{"formula": "Ca5P3F", "sg": "P63/mcm", "xc": "HSE06 with spin–orbit coupling", "S (undoped, τ ∝ 1/DOS, 900 K) [μV K⁻¹]": 736}
{"formula": "hexagonal CuAuAl2O4", "sg": "P-6m2", "xc": "r2SCAN with spin–orbit coupling", "remark": "The undoped crystal's own electrons and holes change the coefficient by 10 μV/K or more up to 10¹⁸ per cm³ at 900 K, and the second set's often at heavier doping and lower temperature too. Those values hang on the gap, and on giving electrons and holes the same relaxation time. r2SCAN usually makes a gap too narrow. HSE06 gives these bands a gap of 2.11 eV", "S (undoped, τ ∝ 1/DOS, 600 K) [μV K⁻¹]": -830}
{"formula": "orthorhombic LaAsS", "sg": "Pnma", "xc": "HSE06 with spin–orbit coupling", "S (undoped, τ ∝ 1/DOS, 300 K) [μV K⁻¹]": -31, "S (undoped, τ ∝ 1/DOS, 600 K) [μV K⁻¹]": -26, "S (undoped, τ ∝ 1/DOS, 900 K) [μV K⁻¹]": -13}
{"formula": "tetragonal Ti2Pt2GaSb", "sg": "I-42d", "xc": "HSE06 with spin–orbit coupling", "S (undoped, τ ∝ 1/DOS, 600 K) [μV K⁻¹]": -103, "S (undoped, τ ∝ 1/DOS, 900 K) [μV K⁻¹]": -29}
{"formula": "TiGeO3", "sg": "I4/m", "xc": "r2SCAN+U with spin–orbit coupling", "S (undoped, τ ∝ 1/DOS, 900 K) [μV K⁻¹]": -588}
{"formula": "ordoñezite (ZnSb2O6)", "xc": "r2SCAN with spin–orbit coupling", "S (undoped, τ ∝ 1/DOS, 900 K) [μV K⁻¹]": -868}
{"formula": "orthorhombic Cu2CdGeSe2S2", "sg": "Fmm2", "xc": "HSE06 with spin–orbit coupling", "S (undoped, τ ∝ 1/DOS, 600 K) [μV K⁻¹]": -996, "S (undoped, τ ∝ 1/DOS, 900 K) [μV K⁻¹]": -657}
{"formula": "hexagonal YZnSn", "sg": "P63/mmc", "xc": "HSE06 with spin–orbit coupling", "S (undoped, τ ∝ 1/DOS, 300 K) [μV K⁻¹]": -9}
{"formula": "tetragonal SrGaAlTe4", "sg": "P4/nbm", "xc": "HSE06 with spin–orbit coupling", "S (undoped, τ ∝ 1/DOS, 600 K) [μV K⁻¹]": -1059}
{"formula": "orthorhombic YMoB4", "sg": "Pbam", "xc": "HSE06 with spin–orbit coupling", "S (undoped, τ ∝ 1/DOS, 300 K) [μV K⁻¹]": -48}
{"formula": "trigonal As2Se3", "sg": "P-3m1", "xc": "r2SCAN with spin–orbit coupling", "remark": "The undoped crystal's own electrons and holes change the coefficient by 10 μV/K or more up to 10¹⁸ per cm³ at 600 K and up to 10¹⁹ at 900 K, and the second set's often at heavier doping and lower temperature too. Those values, of which some even have their sign reversed, hang on the gap, and on giving electrons and holes the same relaxation time. r2SCAN usually makes a gap too narrow. HSE06 gives these bands a gap of 0.83 eV", "S (undoped, τ ∝ 1/DOS, 300 K) [μV K⁻¹]": -975}
{"formula": "hexagonal NaBeSb", "sg": "P63/mmc", "xc": "HSE06 with spin–orbit coupling", "S (undoped, τ ∝ 1/DOS, 600 K) [μV K⁻¹]": 888}